Relaxed structures from a DFT study of the Ga vacancy at the Ga core of the 90° Shockley partial in GaSb (F-43m)

They can include metastable forms and reference structures, such as a clean host or a free molecule. Learned potentials proposed many of the starting structures, and made any amorphous part.

The defect in the dipole's cell (Ga287Sb288, charge +2), relaxed in r2SCAN:
575
Lattice="21.2393 -21.3152 0.0118 23.7565 21.3152 -0.032 0 0 17.3492" pbc="T T T"
Sb 16.984 -14.641 0.008
Ga 19.494 -13.751 0.01
Sb 11.883 -11.112 0.021
Sb 19.448 -11.088 0.008
Ga 21.957 -10.207 0.004
Sb 21.981 -7.545 0.005
Sb 29.429 -7.546 -0.001
Ga 24.488 -6.655 0.001
Ga 31.922 -6.684 0.019
Ga 9.37 -6.572 0.016
Sb 24.596 -3.993 -0.001
Sb 31.968 -4.035 0.017
Sb 9.36 -3.879 0.02
Ga 4.208 -3.097 0.013
Ga 27.106 -3.092 -0.007
Ga 11.906 -2.914 -0.001
Sb 3.97 -0.426 0.008
Ga 8.966 0.585 0.028
Ga 14.777 0.567 0.003
Sb 22.813 3.102 -0.01
Sb 38.366 3.06 0.001
Sb 8.346 3.185 -0.002
Ga 17.872 3.988 0
Ga 25.348 4.015 -0.008
Ga 40.866 4.015 -0.016
Sb 18.015 6.643 0.008
Sb 33.094 6.596 0.022
Sb 25.488 6.674 -0.003
Ga 20.51 7.539 -0.001
Ga 35.629 7.509 -0.007
Ga 13.14 7.609 -0.004
Ga 28.017 7.557 0
Sb 13.136 10.226 0.004
Sb 20.566 10.196 0.003
Sb 28.078 10.226 -0.003
Ga 15.623 11.071 0.033
Ga 23.058 11.104 -0.007
Ga 30.601 11.117 0.011
Sb 23.043 13.766 -0.011
Sb 30.611 13.801 -0.004
Ga 18.071 14.585 -0.013
Ga 25.541 14.662 -0.014
Sb 25.458 17.325 -0.023
Ga 20.426 18.186 -0.019
Ga 33.068 3.904 0.067
Sb 15.597 13.705 0.073
Ga 34.473 -3.249 0.189
Sb 34.996 -0.672 0.697
Sb 37.643 -0.651 1.913
Ga 13.179 -6.619 2.136
Sb 13.256 -3.943 2.091
Sb 31.085 -0.491 2.12
Sb 16.128 -0.423 2.127
Sb 23.669 -0.443 2.135
Ga 18.697 0.452 2.135
Ga 26.232 0.463 2.085
Ga 42.579 0.475 2.109
Ga 11.95 0.688 2.095
Sb 26.606 3.107 2.146
Sb 11.759 3.304 2.15
Ga 7.063 4.085 2.135
Ga 9.422 7.63 2.122
Sb 21.683 17.295 2.144
Ga 24.157 18.199 2.136
Sb 23.863 20.863 2.101
Sb 18.423 -18.192 2.166
Ga 20.917 -17.294 2.165
Sb 20.772 -14.641 2.169
Sb 28.205 -14.598 2.158
Ga 15.664 -13.801 2.177
Ga 23.266 -13.757 2.164
Sb 15.652 -11.111 2.171
Sb 23.209 -11.099 2.168
Sb 30.631 -11.063 2.158
Ga 33.13 -10.254 2.175
Ga 10.622 -10.189 2.193
Ga 18.175 -10.21 2.177
Ga 25.7 -10.207 2.164
Sb 25.715 -7.551 2.167
Sb 33.119 -7.633 2.173
Sb 10.64 -7.492 2.185
Sb 18.203 -7.533 2.179
Ga 20.731 -6.658 2.173
Ga 28.205 -6.66 2.164
Sb 5.517 -3.951 2.19
Sb 20.838 -3.991 2.172
Sb 28.292 -4.005 2.163
Ga 38.017 -3.265 2.167
Ga 15.824 -3.083 2.155
Ga 23.368 -3.096 2.161
Ga 30.79 -3.147 2.188
Ga 8.038 -3.01 2.199
Ga 5.224 0.477 2.191
Sb 4.641 3.103 2.16
Sb 19.08 3.093 2.162
Ga 36.945 3.851 2.164
Ga 21.596 3.995 2.156
Ga 29.186 3.965 2.156
Ga 14.262 4.094 2.176
Sb 29.283 6.639 2.159
Sb 36.89 6.559 2.154
Sb 14.329 6.726 2.178
Sb 21.74 6.653 2.165
Ga 16.824 7.549 2.18
Ga 31.833 7.492 2.202
Ga 24.245 7.562 2.163
Sb 16.852 10.188 2.193
Sb 24.307 10.224 2.164
Sb 31.867 10.188 2.177
Ga 19.331 11.085 2.171
Ga 26.817 11.121 2.161
Sb 19.305 13.735 2.168
Sb 26.815 13.788 2.156
Ga 21.782 14.639 2.157
Ga 29.329 14.692 2.162
Ga 35.598 -6.798 2.281
Sb 7.883 -0.324 2.32
Sb 34.287 3.008 2.29
Sb 35.568 -4.169 2.38
Ga 33.539 0.447 2.608
Sb 41.281 -0.457 4.222
Ga 29.839 0.45 4.238
Ga 38.694 0.454 4.19
Sb 22.157 -18.205 4.337
Ga 24.63 -17.302 4.34
Sb 16.984 -14.651 4.34
Sb 24.495 -14.653 4.34
Ga 19.497 -13.761 4.338
Ga 26.966 -13.751 4.341
Sb 19.451 -11.096 4.341
Sb 26.91 -11.108 4.34
Ga 14.4 -10.193 4.344
Ga 21.96 -10.214 4.338
Ga 29.387 -10.226 4.331
Sb 21.982 -7.551 4.338
Sb 29.38 -7.598 4.335
Sb 14.42 -7.504 4.336
Ga 31.882 -6.83 4.339
Ga 24.487 -6.658 4.335
Sb 31.88 -4.217 4.333
Sb 24.588 -3.998 4.329
Ga 4.152 -3.114 4.334
Ga 12.046 -3.102 4.294
Ga 19.6 -3.09 4.344
Ga 27.094 -3.102 4.327
Sb 12.677 -0.489 4.275
Sb 3.836 -0.449 4.281
Sb 27.339 -0.446 4.3
Ga 1.311 0.462 4.287
Ga 22.436 0.454 4.321
Sb 15.422 3.122 4.327
Sb 22.82 3.099 4.322
Sb 38.343 3.095 4.313
Ga 17.914 3.996 4.343
Ga 25.357 4.002 4.315
Ga 40.871 4.003 4.299
Sb 18.025 6.648 4.349
Sb 25.495 6.666 4.324
Sb 10.635 6.827 4.308
Ga 20.517 7.537 4.335
Ga 35.629 7.488 4.334
Ga 13.132 7.617 4.344
Ga 28.023 7.553 4.323
Sb 13.127 10.239 4.346
Sb 20.564 10.19 4.334
Sb 28.082 10.225 4.325
Ga 23.052 11.097 4.332
Ga 30.608 11.123 4.335
Sb 23.029 13.755 4.326
Sb 30.622 13.811 4.327
Ga 18.07 14.604 4.345
Ga 25.523 14.645 4.319
Sb 25.418 17.304 4.308
Ga 20.435 18.204 4.306
Sb 11.885 -11.128 4.354
Ga 16.954 -6.619 4.351
Ga 9.388 -6.544 4.361
Sb 39.238 -4.063 4.357
Sb 17.04 -3.94 4.367
Sb 9.397 -3.836 4.363
Sb 19.856 -0.434 4.361
Ga 15.162 0.469 4.41
Sb 30.414 3.062 4.354
Sb 8.189 3.252 4.353
Ga 10.61 4.227 4.35
Sb 33.086 6.583 4.404
Ga 15.628 11.046 4.37
Sb 15.616 13.673 4.409
Ga 34.292 -3.275 4.544
Ga 33.049 3.889 4.464
Ga 8.84 0.699 4.669
Sb 33.791 -0.684 5.07
Ga 11.019 0.697 5.87
Sb 31.131 -0.659 6.256
Sb 37.695 -0.499 6.424
Ga 42.537 0.457 6.403
Sb 11.808 3.185 6.425
Sb 23.853 20.871 6.432
Sb 18.389 -18.206 6.508
Ga 20.889 -17.309 6.511
Sb 20.756 -14.653 6.514
Sb 28.186 -14.599 6.532
Ga 15.715 -13.755 6.516
Ga 23.25 -13.767 6.515
Sb 15.68 -11.083 6.512
Sb 23.196 -11.11 6.512
Sb 30.624 -11.056 6.51
Ga 10.622 -10.202 6.522
Ga 18.198 -10.197 6.511
Ga 25.685 -10.218 6.512
Ga 33.122 -10.232 6.525
Sb 25.697 -7.567 6.508
Sb 33.117 -7.607 6.531
Sb 10.635 -7.509 6.524
Sb 18.222 -7.528 6.511
Ga 20.745 -6.652 6.507
Ga 28.188 -6.698 6.509
Ga 13.169 -6.602 6.524
Sb 28.244 -4.055 6.504
Sb 5.432 -4.022 6.503
Sb 20.853 -3.989 6.506
Sb 13.217 -3.916 6.539
Ga 30.736 -3.26 6.481
Ga 37.982 -3.164 6.507
Ga 7.921 -3.077 6.502
Ga 23.378 -3.096 6.501
Sb 7.333 -0.455 6.514
Sb 23.651 -0.441 6.501
Ga 4.865 0.451 6.522
Ga 26.183 0.478 6.485
Sb 4.591 3.111 6.513
Sb 19.102 3.089 6.514
Sb 26.576 3.117 6.499
Ga 14.288 4.042 6.504
Ga 21.612 3.988 6.497
Ga 29.139 3.997 6.491
Ga 37.056 3.979 6.523
Ga 7.022 4.083 6.54
Sb 21.744 6.648 6.503
Sb 36.959 6.645 6.5
Sb 14.326 6.684 6.498
Sb 29.263 6.66 6.502
Ga 16.815 7.541 6.519
Ga 24.248 7.544 6.496
Ga 31.807 7.527 6.539
Ga 9.407 7.636 6.49
Sb 16.848 10.181 6.537
Sb 24.298 10.204 6.498
Sb 31.855 10.205 6.513
Ga 19.333 11.067 6.504
Ga 26.805 11.087 6.495
Sb 19.313 13.713 6.499
Sb 26.779 13.75 6.489
Ga 21.78 14.646 6.492
Ga 29.285 14.633 6.488
Sb 21.678 17.306 6.482
Ga 24.153 18.205 6.476
Ga 35.606 -6.787 6.581
Sb 35.58 -4.157 6.647
Ga 15.796 -3.025 6.559
Ga 18.642 0.449 6.58
Sb 34.526 3.061 6.632
Sb 16.052 -0.36 6.746
Ga 35.258 0.492 6.937
Sb 10.973 -0.445 8.258
Ga 38.94 0.433 8.548
Ga 30.104 0.455 8.537
Ga 11.703 -3.027 8.585
Sb 41.436 -0.461 8.622
Sb 27.507 -0.448 8.582
Sb 8.27 3.093 8.645
Sb 30.452 3.093 8.632
Ga 10.669 4.124 8.597
Sb 10.638 6.744 8.636
Sb 22.143 -18.209 8.69
Ga 24.617 -17.305 8.697
Sb 16.987 -14.648 8.689
Sb 24.501 -14.65 8.689
Ga 19.497 -13.757 8.687
Ga 26.97 -13.723 8.701
Sb 11.884 -11.12 8.695
Sb 19.451 -11.093 8.683
Sb 26.929 -11.077 8.688
Ga 14.403 -10.204 8.686
Ga 21.958 -10.208 8.682
Ga 29.413 -10.186 8.685
Sb 14.436 -7.52 8.68
Sb 21.983 -7.546 8.679
Sb 29.428 -7.543 8.682
Ga 9.302 -6.661 8.686
Ga 24.489 -6.652 8.677
Ga 31.922 -6.684 8.692
Ga 16.969 -6.642 8.686
Sb 39.23 -4.091 8.654
Sb 9.215 -3.997 8.676
Sb 17.069 -3.973 8.695
Sb 24.597 -3.989 8.671
Sb 31.97 -4.034 8.689
Ga 4.154 -3.123 8.683
Ga 19.619 -3.106 8.684
Ga 27.106 -3.09 8.668
Sb 3.793 -0.463 8.741
Sb 19.907 -0.452 8.718
Ga 1.257 0.448 8.692
Ga 8.514 0.409 8.685
Ga 22.442 0.455 8.677
Sb 22.814 3.099 8.678
Sb 38.369 3.056 8.678
Sb 15.492 3.227 8.691
Ga 33.066 3.901 8.739
Ga 25.345 4.006 8.672
Ga 40.87 4.009 8.664
Ga 17.968 4.054 8.678
Sb 33.092 6.592 8.695
Sb 18.055 6.69 8.685
Sb 25.481 6.662 8.673
Ga 28.007 7.537 8.675
Ga 35.629 7.502 8.666
Ga 13.124 7.586 8.658
Ga 20.54 7.565 8.673
Sb 13.126 10.209 8.664
Sb 20.574 10.213 8.678
Sb 28.056 10.199 8.671
Ga 15.614 11.064 8.704
Ga 23.062 11.106 8.667
Ga 30.576 11.074 8.684
Sb 15.595 13.7 8.744
Sb 30.554 13.742 8.665
Sb 23.03 13.763 8.663
Ga 18.071 14.584 8.66
Ga 25.523 14.647 8.659
Sb 25.417 17.306 8.65
Ga 20.431 18.187 8.657
Ga 34.477 -3.249 8.862
Ga 14.827 0.677 8.975
Sb 35.005 -0.671 9.37
Ga 12.54 0.677 10.009
Sb 37.651 -0.654 10.588
Sb 11.876 3.199 10.722
Sb 28.216 -14.649 10.846
Sb 23.207 -11.099 10.85
Sb 30.635 -11.096 10.841
Ga 33.127 -10.261 10.84
Sb 33.118 -7.639 10.841
Sb 10.637 -7.498 10.847
Sb 25.715 -7.545 10.846
Ga 20.738 -6.665 10.85
Ga 28.206 -6.655 10.844
Ga 13.155 -6.526 10.803
Sb 28.294 -4.001 10.838
Sb 13.174 -3.815 10.753
Ga 38.019 -3.269 10.843
Ga 23.378 -3.097 10.84
Ga 15.793 -3.026 10.835
Sb 31.087 -0.491 10.788
Sb 23.696 -0.445 10.818
Ga 26.249 0.464 10.763
Ga 42.568 0.47 10.822
Sb 4.642 3.1 10.847
Sb 26.608 3.108 10.827
Ga 36.944 3.849 10.84
Ga 7.101 4.017 10.816
Ga 21.6 3.994 10.849
Ga 29.187 3.965 10.834
Ga 14.282 4.188 10.807
Sb 29.282 6.637 10.836
Sb 36.888 6.557 10.831
Sb 21.741 6.652 10.845
Sb 14.347 6.792 10.846
Ga 9.435 7.587 10.821
Ga 24.243 7.555 10.842
Sb 24.297 10.214 10.84
Ga 19.341 11.1 10.847
Ga 26.804 11.1 10.838
Sb 19.308 13.746 10.846
Sb 26.786 13.762 10.832
Ga 21.785 14.643 10.837
Ga 29.294 14.648 10.836
Sb 21.681 17.297 10.827
Ga 24.156 18.196 10.827
Sb 23.848 20.86 10.847
Sb 18.414 -18.198 10.857
Ga 20.905 -17.297 10.862
Sb 20.767 -14.643 10.855
Ga 15.663 -13.808 10.857
Ga 23.259 -13.756 10.856
Sb 15.655 -11.12 10.855
Ga 10.624 -10.192 10.863
Ga 18.178 -10.221 10.853
Ga 25.695 -10.199 10.854
Sb 18.213 -7.548 10.856
Sb 5.447 -4.004 10.858
Sb 20.853 -4 10.852
Ga 7.952 -3.097 10.873
Ga 30.793 -3.147 10.861
Ga 5.064 0.455 10.905
Ga 18.723 0.453 10.912
Sb 19.092 3.099 10.86
Ga 31.833 7.49 10.878
Ga 16.844 7.582 10.85
Sb 16.862 10.213 10.867
Sb 31.865 10.183 10.851
Ga 35.597 -6.802 10.954
Sb 7.634 -0.438 10.985
Sb 16.171 -0.386 10.979
Sb 34.286 3.009 10.964
Sb 35.57 -4.172 11.053
Ga 33.541 0.446 11.277
Sb 12.006 -0.206 12.534
Ga 11.92 -2.888 12.93
Sb 41.264 -0.461 12.92
Ga 29.851 0.451 12.913
Ga 38.681 0.452 12.873
Sb 22.173 -18.205 13.027
Ga 24.652 -17.309 13.026
Sb 16.981 -14.656 13.02
Sb 24.507 -14.658 13.022
Ga 19.491 -13.764 13.019
Ga 26.985 -13.77 13.016
Sb 11.882 -11.122 13.029
Sb 19.451 -11.102 13.019
Sb 26.92 -11.122 13.014
Ga 14.39 -10.169 13.008
Ga 21.958 -10.216 13.017
Ga 29.396 -10.237 13.006
Sb 21.987 -7.556 13.015
Sb 29.383 -7.606 13.009
Sb 14.407 -7.472 12.985
Ga 31.884 -6.836 13.012
Ga 24.488 -6.655 13.012
Ga 9.376 -6.576 13.019
Ga 16.954 -6.629 13.016
Sb 31.881 -4.221 13.006
Sb 39.237 -4.063 13.038
Sb 17.035 -3.96 13.01
Sb 24.597 -3.997 13.007
Sb 9.37 -3.885 13.008
Ga 4.168 -3.124 13.034
Ga 19.601 -3.102 13.013
Ga 27.101 -3.098 13.004
Sb 27.355 -0.444 12.977
Ga 1.338 0.462 13.03
Ga 22.495 0.454 13.016
Ga 9.175 0.573 12.97
Ga 14.708 0.56 13.041
Sb 8.376 3.146 12.966
Sb 22.825 3.103 13.012
Sb 30.419 3.064 13.03
Sb 38.335 3.093 12.993
Sb 15.34 3.176 13.001
Ga 17.86 3.992 13.01
Ga 25.36 4.004 12.999
Ga 40.862 4 12.982
Ga 10.815 4.09 13.019
Sb 18.012 6.648 13.022
Sb 10.69 6.723 12.97
Sb 25.494 6.667 13.004
Ga 20.507 7.536 13.009
Ga 35.628 7.494 13.01
Ga 13.134 7.643 13.015
Ga 28.022 7.551 13.001
Sb 20.563 10.191 13.011
Sb 28.078 10.221 13.002
Sb 13.126 10.258 13.018
Ga 15.631 11.051 13.046
Ga 23.052 11.096 13.01
Ga 30.602 11.115 13.011
Sb 23.032 13.756 13.007
Sb 30.611 13.798 12.998
Ga 18.07 14.606 13.024
Ga 25.527 14.645 13.004
Sb 25.428 17.304 12.997
Ga 20.435 18.202 12.991
Sb 3.876 -0.458 13.068
Sb 19.94 -0.452 13.059
Ga 33.05 3.893 13.14
Sb 33.087 6.587 13.081
Sb 15.616 13.676 13.085
Ga 34.292 -3.278 13.218
Sb 33.792 -0.686 13.74
Sb 31.135 -0.663 14.933
Sb 13.169 -3.839 15.144
Sb 37.678 -0.501 15.101
Ga 42.533 0.46 15.093
Sb 11.828 2.901 15.13
Ga 7.141 4.015 15.146
Ga 14.129 4.104 15.147
Ga 9.459 7.597 15.136
Sb 23.852 20.869 15.136
Sb 18.392 -18.203 15.186
Ga 20.894 -17.307 15.188
Sb 20.757 -14.651 15.19
Sb 28.241 -14.646 15.174
Ga 23.253 -13.768 15.188
Ga 15.708 -13.748 15.186
Sb 15.674 -11.076 15.172
Sb 23.199 -11.11 15.187
Sb 30.642 -11.085 15.172
Ga 10.625 -10.186 15.2
Ga 18.194 -10.199 15.183
Ga 25.688 -10.219 15.178
Ga 33.127 -10.232 15.206
Sb 25.699 -7.568 15.181
Sb 33.116 -7.608 15.209
Sb 10.641 -7.489 15.193
Sb 18.221 -7.535 15.177
Ga 20.745 -6.66 15.18
Ga 28.19 -6.699 15.178
Ga 13.156 -6.539 15.158
Sb 28.246 -4.056 15.178
Sb 5.508 -3.973 15.192
Sb 20.857 -4 15.174
Ga 30.738 -3.263 15.155
Ga 37.976 -3.165 15.184
Ga 8.033 -3.062 15.185
Ga 15.761 -3.061 15.175
Ga 23.383 -3.1 15.175
Sb 7.864 -0.382 15.151
Sb 15.986 -0.394 15.187
Sb 23.695 -0.449 15.186
Ga 5.215 0.466 15.175
Ga 18.615 0.456 15.183
Ga 26.215 0.481 15.167
Sb 4.685 3.099 15.165
Sb 19.058 3.092 15.178
Sb 26.589 3.122 15.176
Ga 21.585 3.991 15.174
Ga 29.148 4.003 15.169
Ga 37.049 3.982 15.199
Sb 36.955 6.649 15.176
Sb 14.322 6.726 15.176
Sb 21.735 6.651 15.178
Sb 29.269 6.666 15.179
Ga 16.812 7.549 15.192
Ga 31.811 7.536 15.217
Ga 24.245 7.552 15.173
Sb 16.851 10.188 15.215
Sb 24.306 10.215 15.175
Sb 31.86 10.216 15.189
Ga 19.335 11.07 15.18
Ga 26.817 11.108 15.173
Sb 19.317 13.716 15.177
Sb 26.812 13.776 15.169
Ga 21.784 14.648 15.172
Ga 29.326 14.672 15.17
Sb 21.686 17.308 15.163
Ga 24.164 18.205 15.162
Ga 35.605 -6.789 15.259
Sb 35.575 -4.159 15.324
Sb 34.522 3.062 15.308
Ga 35.246 0.492 15.614
Sb 11.883 -0.224 17.033
Ga 38.923 0.436 17.219
Ga 30.112 0.454 17.216
Ga 10.776 4.152 17.177
Sb 22.18 -18.205 17.345
Ga 24.662 -17.313 17.34
Sb 24.52 -14.655 17.347
Ga 26.99 -13.735 17.327
Sb 26.938 -11.086 17.342
Ga 14.402 -10.195 17.342
Ga 29.419 -10.189 17.335
Sb 14.43 -7.512 17.313
Ga 16.966 -6.643 17.344
Sb 39.226 -4.091 17.329
Sb 17.061 -3.974 17.326
Ga 19.613 -3.11 17.338
Sb 19.897 -0.455 17.322
Sb 27.517 -0.451 17.266
Sb 41.412 -0.464 17.291
Ga 1.368 0.46 17.33
Ga 22.439 0.457 17.323
Sb 30.457 3.092 17.308
Sb 15.339 3.182 17.316
Sb 10.668 6.765 17.319
